DFT results

HSE06 predicts that vacant N site near the boundary between non-crystalline Al<sub>2</sub>O<sub>3</sub> and non-crystalline Si<sub>3</sub>N<sub>4</sub> (at a depth of 3.1 Å in amorphous Si<sub>3</sub>N<sub>4</sub> from interface 2, 3-fold coordinated by Si) (remark: one site in one model; a metastable level; the glass itself may hold the carrier; the carrier is trapped on other atoms nearby; this method missed its lab check; includes rebonding) has a vertical transition level relative to the a-Si<sub>3</sub>N<sub>4</sub> valence band maximum, q = +3 → +2 of 2.81 eV, an ionic relaxation energy in charge state +2 after a vertical transition from charge state +3 of 2.40 eV and a configuration coordinate displacement ΔQ for the +3/+2 transition of 7.4 amu^½ Å.
HSE06 predicts that an O vacancy near the interface of SiO2 on Si3N4 (model 2) (at a depth of 3.2 Å in amorphous SiO<sub>2</sub> from interface 1, 2-fold coordinated by Si) (remark: one site in one model; a metastable level; this method missed its lab check; includes rebonding) has a vertical transition level relative to the a-Si<sub>3</sub>N<sub>4</sub> valence band maximum, q = +2 → +1 of 3.10 eV, an ionic relaxation energy in charge state +1 after a vertical transition from charge state +2 of 2.26 eV and a configuration coordinate displacement ΔQ for the +2/+1 transition of 8.4 amu^½ Å.